CH$_2$C* on Al/Rh-terminated RhAl(110) precovered with 15.8 Al*/nm², simulation cell of 1.01 nm² in the surface plane by rev-vdW-DF2 (remark: the surface itself rearranges) → Δφ on adsorption -0.02 eV, largest harmonic frequency of the adsorbed species 3021 cm⁻¹
CHCCHCC* on Al/Ir-terminated IrAl(110) precovered with 15.6 Al*/nm², simulation cell of 1.02 nm² in the surface plane by rev-vdW-DF2 (remark: the surface itself rearranges) → Δφ on adsorption -0.43 eV, largest harmonic frequency of the adsorbed species 3001 cm⁻¹